1. nitrogen substituting for oxygen together with added hydrogen near the amorphous HfO₂/amorphous In₂O₃ interface, 5.5 Å into the amorphous In2O3 from interface 1: HSE06 (remark: one site in one model; shallow levels aren't counted; the passivant doesn't stay bonded at the defect; includes a wider rearrangement of the stack; a more oxidized form may be more stable) stable charge state across the a-In₂O₃ band gap 6 e
2. solid Pt(cod)(Me)Br, molecular crystal, space group P212121, 4 formula units per primitive cell: rev-vdW-DF2 (remark: this method missed its lab check on differences between like compounds; melting and decomposition are ignored; this method overstates metal-organics' vapor pressures, on average over tenfold; this functional's sublimation energies depend on the pseudopotentials) base-10 logarithm of the vapor pressure in Pa at 25 °C -3.9, base-10 logarithm of the vapor pressure in Pa at 125 °C 0.9, base-10 logarithm of the vapor pressure in Pa at 175 °C 2.5, base-10 logarithm of the vapor pressure in Pa at 225 °C 3.7, sublimation temperature at 1 Torr vapor pressure 437 K
3. clean CoSi₂(111) with the surface stacking sequence Si/Co/Si, C atom (bonded to O and Co, and to Co of the surface) of intact adsorbed Co2(CO)8, coverage 0.91 per nm²: r2SCAN+rVV10 (remark: at best metastable, as a reacted form is lower) d_C-O 1.31 angstrom, d_C-Co 1.95 angstrom, bond length between adsorbate C and surface Co 1.84 angstrom, height h above the top non-H atom of the adsorbate-free slab 1.2 angstrom
4. amorphous In-Ga-Zn oxide (In:Ga:Zn = 3:1:1), O atom (bonded to 3 In and 1 Zn; 2.34 Å from the defect) at an O vacancy holding one H (charge +1; as H on metal; the missing O was bonded to 2 In, 1 Ga and 1 Zn; nearest metals Ga at 1.8 Å, Zn at 2.3 Å, In at 2.6 Å, In at 2.9 Å and In at 3.1 Å): r2SCAN (remark: such values missed their lab check; a learned potential made the glass) C_Q(¹⁷O) 4.11 MHz, asymmetry parameter η of the electric field gradient tensor 0.53
5. [La(C₃H₃O₄)(H₂O)₈]2+ = [La(C₃H₂O₄)(H₂O)₈]+ + H+ (aqueous), ligand, in any protonation state: malonate: r2SCAN-D4/SMD//B3LYP-D4 with 12 explicit outer waters (remark: the same calculation in ωB97M-V/SMD missed its lab check; the method's mean absolute error on like measurements is 2.6 log units) acid dissociation exponent at 25 °C -2.7
6. bare Pd(111) with adsorbed CpCo(CO)2, coverage 0.95 per nm², intact: r2SCAN+rVV10 surface deformation energy 0.09 eV, energy cost of distorting the adsorbate from its free geometry to its adsorbed geometry 1.54 eV, interaction energy between the distorted adsorbate and distorted surface -4.60 eV, non-local van der Waals contribution to the adsorption energy -0.81 eV
7. interstitial Sn in Si-rich a-SiN:H (13 at.% H), charge 0, mean over cells' lowest sites: r2SCAN+rVV10 on r2SCAN geometries (remark: not checked against measurements; the glass is a bond-switching model) solution energy relative to bulk Sn 1.31 eV, insertion energy relative to an isolated Sn atom -2.08 eV
8. Ge(100)-2×1 with both atoms of every dimer capped by a single H, reaction Ge-H* + SiH3(NiPr2) → Ge-NiPr2* + SiH4 (ligand's swap with surface hydrogen), 1.28 nm² cell: r2SCAN+rVV10 (remark: not checked against measurements) activation energy from the adsorbed state 1.70 eV, saddle-point energy relative to the separated reactants 1.23 eV, activation energy of the reverse reaction starting from the adsorbed products 0.98 eV, energetic span δE, max(Ej − Ei) with state j after state i, desorption included 1.70 eV
9. second transition state in the aqueous oxidation of the Ge-Si bond of Ge(SiH3)2(OH)-SiH3 (a cluster model of SiGe) by H2O2 with HF, 3 further explicit waters, etchant at 1 mol/L, its parts already together, multistep oxidation; at this point: Ge-Si breaks: ωB97M-V/SMD//B3LYP-D4 Wiberg index of the scissile Ge–Si bond to the leaving group 0.61, charge of the central Ge in Knizia's intrinsic atomic orbital scheme 0.11 e, intrinsic atomic orbital (IAO) charge of the departing silicon 0.81 e
10. α-quartz SiO₂(0001) with 9.7 geminal silanol groups/nm², dosed with 5.6 HF/nm², one impact of a neutral 50 eV Ar atom, incident along the normal, aimed at a point 0.1 Å from the highest Si atom, on a line that passes 0.63 Å from O 3.1 Å above the top and 0.63 Å from H 2.6 Å above the top, slab at 0 K, at the moment of the greatest force on the projectile: r2SCAN+rVV10 on r2SCAN geometries (remark: not checked against measurements; one trajectory, not a mean) relative potential energy (reference: substrate at rest, projectile far from the surface) 13.10 eV
11. P at the Σ7(321)[-111] symmetric tilt GB in fcc Ir, substituting for Ir, 1.21 solute atoms per nm²: LAK + Landauer transport (remark: the same calculation in r2SCAN missed its lab check on pure metals' clean boundaries; may not be converged) solute-induced increase in specific grain boundary resistance 0.010 fΩ m², AR 0.826 fΩ m², average reflection probability R 62.0 %, G/A (Landauer) 0.7497 ×10¹⁵ S/m²
12. InGaZnO₄ in a low-density amorphous state at 4.75 g/cm³, Zn atom (bonded to 4 O; 3.73 Å from the defect) at interstitial H (charge +1; as a hydroxyl; nearest metals Ga at 2.4 Å, Zn at 2.6 Å, In at 2.7 Å, Ga at 3.2 Å and Zn at 3.3 Å): r2SCAN (remark: not checked against measurements; a learned potential made the glass; includes a lasting rearrangement of the glass; without the cell's charged background, about 0.2 eV higher per unit of positive charge; with the core hole its sign may differ) initial-state contribution to the Zn 1s binding energy shift from the average over Zn atoms in the defect-free film -0.10 eV, initial-state Zn 1s core-level binding energy shift relative to the same atom in the defect-free structure -0.21 eV
13. (Ga, Li) co-doped rutile TiO₂ (1 Ti-site Ga and 1 interstitial Li in 16 f.u.), lowest arrangement found, stress-free, space group Cm, the ideal rutile cell's axes a ≤ b: PBEsol (remark: the same calculation in PBEsol on the r2SCAN+rVV10 structure missed its lab check; the rutile cell can't hold a distortion that may lower it) electronic dielectric constant along a 6.58, ion-clamped dielectric constant along b 6.57, electronic (ion-clamped) permittivity along c 8.00
14. 4H-SiC in P63mc, Ga on Si's site next to Sc on Si's site, 4H polytype, charge -1, spin 1/2, on the hexagonal site of Si and the quasi-cubic site of Si, about Cs symmetry, nucleus: Sc with 4 C at 2.10 to 2.17 Å, part of the defect, 2.12 Å from the atom with the most spin: DD-PBE0 on HSE06 geometries (remark: not checked against measurements) CQ(⁴⁵Sc) 10.8 MHz
15. quartz-type germanium dioxide, S(O), charge +1, spin 1/2, about C1 symmetry, nucleus: O with 2 Ge at 1.74 to 1.75 Å, 3.39 Å from the atom with the most spin: HSE06 (remark: a lower, rearranged state exists) ¹⁷O A-tensor eigenvalue of smallest magnitude -2.65 MHz, principal component of A(¹⁷O) with the second-largest magnitude -2.70 MHz, principal component of A(¹⁷O) with the largest absolute value -8.24 MHz, A_iso^core(¹⁷O) 1.31 MHz
16. oxygen at an interstitial site near the junction of orthorhombic-phase Hf₀.₅Zr₀.₅O₂(100) and amorphous Al₂O₃, 0.6 Å into the orthorhombic Hf0.5Zr0.5O2 from interface 1, bonded to 1 Al + 1 Hf + 1 O + 1 Zr at charge +2, bonded to 1 Al + 1 Hf + 1 Zr at charge -2: TASK (remark: one site in one model; a metastable level in HSE06; the defect moves or rebonds away from this site; the same calculation in HSE06 missed its lab check) position of the +2/+1 level above the valence-band top of orthorhombic Hf₀.₅Zr₀.₅O₂ 0.68 eV, position of the 0/-1 level above the valence-band top of orthorhombic Hf₀.₅Zr₀.₅O₂ 1.54 eV, position of the -1/-2 level above the valence-band top of orthorhombic Hf₀.₅Zr₀.₅O₂ 1.48 eV
17. gaseous SiCl3(NSi2H6), name: trichloro(disilylamino)silane: G0W0@ωB97X-D3(BJ)//ωB97X-D3(BJ) (remark: not checked against measurements) vertical ionization energy from occupied level 13 (counted from the HOMO, degenerate levels as one) 25.5 eV, vertical ionization energy from occupied level 14 (counted from the HOMO, degenerate levels as one) 26.0 eV, vertical ionization energy from occupied level 15 (counted from the HOMO, degenerate levels as one) 27.2 eV
18. gaseous In(NMe3), name: (trimethylamine)indium: binary-encounter-Bethe (BEB) theory on Hartree-Fock orbitals with an ωB97M-V threshold (remark: this method missed its lab check) peak value of the total electron ionisation cross-section Q_ion 15.8 Å²
19. initially clean Al(100) after adsorption of 3.1 Br atoms per nm², removal of one surface atom as AlBr3(g), 1.27 nm² cell: RPBE//r2SCAN+rVV10 (remark: not checked against measurements; a rebuilt layer, which a real surface needn't reach; an upper bound) ΔE_rem (minimum over sites found, any ligands supplied by the surface) 0.73 eV
20. interstitial O near the interface of amorphous Al2O3 on amorphous InGaZn4O7, 0.3 Å into the amorphous Al2O3 from interface 2, bonded to 3 Al at charge 0, bonded to 3 Al at charge -2: HSE06 (remark: one site in one model; the defect moves or rebonds away from this site; this method missed its lab check) isotropic 17O hyperfine splitting constant of the atom bearing the most spin density, in the -1 charge state -52.4 MHz
21. wurtzite cadmium selenide, Ir(Cd): r2SCAN+rVV10 with HSE06 band edges (remark: spin-orbit coupling matters here, and is left out; less sure for a partly filled d or f shell; a charge may not be stable) (2+/+) CTL above the VBM 0.29 eV, (2+/+) CTL below the CBM 1.30 eV
22. OsSi in Pm-3m, free-standing 2.97 nm thick (111) film, 35 atomic layers, both faces Si-terminated, 300 K, current along [10-1]: PBEsol on rescaled r2SCAN geometries (remark: not checked against measurements) ballistic-limit G/W (chemical potential shift Δμ = -0.2 eV) 17.3 G₀/nm, ballistic-limit G/W (chemical potential shift Δμ = -0.1 eV) 15.9 G₀/nm, ballistic-limit G/W (chemical potential shift Δμ = +0.1 eV) 14.3 G₀/nm, ballistic-limit G/W (chemical potential shift Δμ = +0.2 eV) 13.3 G₀/nm
23. dissociation of adsorbed HCOOH into adsorbed HCOO and H on N(CH₃)₂-precovered Mo(110) (4.5 N(CH₃)₂ per nm²), 1.12 nm² cell: RPBE//rev-vdW-DF2 (remark: the layer rearranges into a higher form than its reference, and a lower one may exist; the barrier may be too high, as the path starts above the reactants' lowest state; the reactant is unbound in this method, so this means little) activation energy (Ea) relative to the adsorbed reactant state 0.26 eV
24. hexagonal La2O3 in P-3m1, Si on La's site next to Sr on La's site, charge -2, C1 symmetry, local vibrational mode: the highest of 2, mainly a stretch of O-Si: r2SCAN (remark: its lab check passed, but had no case like this; the structure may be metastable in r2SCAN) ω_harm 704 cm⁻¹, harmonic vibrational frequency with silicon-30 substituted for the defect's silicon-28 atom 696 cm⁻¹, harmonic wavenumber after ¹⁶O → ¹⁸O isotopic substitution of one oxygen atom 1.71 Å from the defect's silicon 682 cm⁻¹
25. GaF3(01-12) with one added GaF3 unit, ligand transfer F* + Hhfac → hfac* + HF, which hands hfac to the added Ga atom (originally bonded to 6 F), 2.01 nm² cell: rev-vdW-DF2//r2SCAN+rVV10 (remark: r2SCAN+rVV10 missed its lab check on barriers; a bond has opened before the start, over an unknown barrier; a lower path may exist; a more strongly bound state lies off this path; a surface atom is also pulled from its site; the barrier may be largely the molecule's release from another site) highest overall barrier between any state and a later state, with the desorption step counted 0.56 eV
26. In₂O₃ in the amorphous state, O atom (bonded to 3 In at 2.06 to 2.12 Å) (the lower in coupling of 2 such), defect-free, quenched sample 6: HSE06 on r2SCAN geometries (remark: such values missed their lab check; a learned potential made the glass) C_Q(¹⁷O) 5.14 MHz
27. tungsten disilicide in I4/mmm, Bi(W), rich limits set by the pure elements or spontaneous vacancies, ignoring other compounds: RPBE on r2SCAN geometries (remark: not checked against measurements; may not be converged with the cell's size) defect formation energy of dissolved Bi, W-rich chemical potentials, bulk Bi reference 7.50 eV, defect formation energy of dissolved Bi, Si-rich chemical potentials, bulk Bi reference 6.59 eV
28. AlN(10-10) with each topmost Al capped by one NH₂ and each topmost N by one H, etch step *NH + HF(g) → F (held as an anion, near the surface but with no covalent bond to it) + *NH-H (HF splitting its H-F bond), 0.93 nm² cell: HSE06-D3(BJ)//r2SCAN+rVV10 calculated band gap of the thin slab before the reaction step, including surface states 4.91 eV, highest occupied orbital energy of the initial slab on the absolute vacuum scale -5.93 eV, lowest unoccupied level of the slab relative to the vacuum level before reaction -1.01 eV
29. gas-phase ligand exchange between Si(CH₃)(OCH₃)₃ and Al(CH₃)₃ to form Si(CH₃)₂(OCH₃)₂ and Al(CH₃O)(CH₃)₂: ωB97X-D3(BJ) first reactant's reacting Si–O bond length 1.64 angstrom, Mayer bond index for the Si-O bond that reacts in the first reactant 1.19, q_Hirshfeld(Si) in the first reactant 0.51 e, length of the reacting Al–C bond in the second reactant 1.96 angstrom, Mayer bond order (MBO) of the reactive Al–C bond in the second reactant 1.05, net atomic charge of Al in the second reactant from Hirshfeld analysis 0.59 e
30. bare (0001)-oriented ruthenium surface, ordered monolayer of the amine C6H7N (R-NH2 → RNH2*, R = phenyl), 4.54 molecules per nm², 2 per cell: optB88-vdW on rev-vdW-DF2 geometries (remark: this kind of calculation missed its lab check; such changes were mostly too negative; noisy by about 0.05 eV; not every molecule is bonded to the surface) Φ_coated − Φ_uncoated -1.80 eV
31. an N vacancy near the interface of HfO2 on GaN(0001), 0.9 Å into the GaN from interface 2, the N face, (000-1), of GaN against HfO2, at a site bonded to 3 Ga + 1 Hf: HISS (remark: one site in one model; the same calculation in HSE06 missed its lab check) effective correlation energy U_eff at charge state 0 -0.26 eV, effective correlation energy U_eff at charge state -1 1.23 eV, effective correlation energy U_eff at charge state -2 -0.48 eV
32. the transition state of the gas-phase ligand exchange Ir(acac)(cod) + AlCl3 → Ir(cod)Cl + Al(acac)Cl2, singlet path, step 1 of 2; acac: acetylacetonate, cod: 1,5-cyclooctadiene: ωB97X-D3(BJ) Al–O distance (bond formed in the reaction) 2.20 angstrom, bond order (Mayer) of the Al–O bond formed on going from reactants to products 0.37